Computed values

Crystal; Space group; System; Method; Result
Hg3Zn3SeTe5; Pm; Li substituting for Hg (site 2 of 3), 1 in 6; DFT (r2SCAN); energy of substitution -0.96 eV
Mo2 S1 Se2 Te1; No. 8; two-dimensional (2D) nanosheet, layer count 3; r2SCAN+D3(BJ); directional harmonic mean hole mass ⟨1/mh*⟩⁻¹ 1.039 m_e
Ca3Mg2Zn2; -; (100) film, about 11 Å thick (on the ordered crystal's own axes), with In for the outermost Mg; DFT (LDA); calculated bandgap energy 0.00 eV
Pt2 Se3 Te3 Ti1; No. 156; -; r2SCAN+D3(BJ); "density of states within about 0.4 eV of the Fermi energy 0.387 states/eV per atom; spin polarization P close to the Fermi level 37.89 %; maximum local spin moment 0.366 Bohr magnetons"